Computed values

α-cristobalite SiO2(101) slab bearing 4.9 single silanols (≡Si-OH) per square nanometer of surface, band of the torsion of OH bonded to Si (one mode per cell) at the reacting site before the step Hf-O-H* + HfCl4 → Hf-O-HfCl3* + HCl (earlier: HfCl4 binds at O-H and loses Cl as HCl, then H2O replaces the grafted group's Cl with OH, releasing HCl (three times)), 1.6 nm² supercell; r2SCAN+rVV10 (remark: not checked against measurements); surface-normal component of the infrared intensity per cell: 16 km/mol
NH2/NH-terminated β-Si3N4(10-10) (4.5 NH2 nm⁻², 4.5 NH nm⁻²), band of the C-H stretch of CH3 bonded to N (the lower in wavenumber of 2 such; 3 modes per cell) at the reacting site after the step N-H* + Hf(NMe2)4 → N-Hf(NMe2)3* + HNMe2, 1.3 nm² supercell; DFT (PBEsol) (remark: not checked against measurements; the product may have lower forms); surface-normal component of the infrared intensity per cell: 32 km/mol
amorphous HfO2 with 6.7 OH/nm², band of the bend of OH bonded to two Hf (mixed with the antisymmetric Hf-O stretch of OH bonded to two Hf; the 5th highest in wavenumber of 6 such; 3 modes per cell) at the reacting site before the step O-H* + O-HfCl3* → (O)2HfCl2* + HCl (earlier: HfCl4 binds at O-H and loses Cl as HCl), 1.2 nm² supercell; r2SCAN+rVV10 (remark: not checked against measurements; one small patch, and a learned potential made the glass); surface-normal component of the infrared intensity per cell: 68 km/mol
amorphous InGaZnO4 with 6.9 OH per nm², band of the bend of OH bonded to Ga and In (the 2nd highest in wavenumber of 3 such; one mode per cell) at the reacting site after the step O-H* + O-AlCl2* → (O)2AlCl* + HCl (earlier: AlCl3 monomer binds at O-H and loses Cl as HCl), 1.2 nm² cell; DFT (PBEsol) (remark: not checked against measurements; one small patch, and a learned potential made the glass; other bonds also changed, which the equation doesn't show; the product may have lower forms); surface-normal component of the infrared intensity per cell: 0.6 km/mol
pristine Si(100) in the p(2×2) asymmetric-dimer structure, band of the antisymmetric Si-C stretch of CH3 bonded to Si (mixed with the rock of CH3 bonded to Si; 2 modes per cell) at the reacting site after the step SiMe3(NMe2) → SiMe3* + NMe2*, 1.2 nm² supercell; DFT (PBEsol) (remark: not checked against measurements; the product may have lower forms; rough, from few k-points); IR band intensity per simulation cell (sum over both field directions parallel to the surface): 36 km/mol